First-principles data

| Compound | Space group | Case | Method | Absorption coefficient at 589 nm on HSE06's bands [per μm] | Electronic permittivity by independent particles on HSE06's bands | Abbe number on HSE06's bands |
|---|---|---|---|---|---|---|
| NbZnMgLaN4 | P31, no. 144 | wavelength: 589 | HSE06 with independent particles | 0 | 5.92 | 17.3 |
| MgNb6O16 (magnesium niobium oxide) | P1, no. 1 | wavelength: 589 | HSE06 with independent particles | 0 | 4.84 | 24.0 |
| Pb4HfTiO8 | P-4b2 | wavelength: 589 | HSE06 with independent particles | 0 | 4.75 | 16.7 |
| wulfenite (PbMoO4) | I41/a | wavelength: 589 | HSE06 with independent particles | 0 | 4.87 | 19.0 |